crystal	case	method	Al–Al separation of the most stretched neighbour pair at 0% strain [Å]	max. cavity radius r$_{max}$ (to nearest nucleus, ε = 0%) [Å]
Hg substituting for Al at the Σ9 (221)[1$\bar{1}$0] symmetric tilt grain boundary in fcc Al	80-site bicrystal (narrowest width 5.6 Å, GBs 14 Å apart) with one Hg per 0.48 nm² of GB, stretched normal to the GB plane at 0 K with the lateral cell vectors frozen, strain defined with respect to the clean GB cell's length	r2SCAN meta-GGA	2.70	2.2